First-principles data

r2SCAN run on GdCoSi2 (space group Cmcm, no. 63), (001)-oriented surface, terminated by GdCoSi2 over GdCoSi2 finished: magnetization integrated within the sphere around each topmost Gd atom = 7.09 Bohr magnetons
r2SCAN+U run on CrVO4-type TiPO4 (space group Cmcm, no. 63), (010)-oriented surface, terminated by P over 2 O and 2 O finished: magnetization integrated within the sphere around each topmost Ti atom = 0.00 Bohr magnetons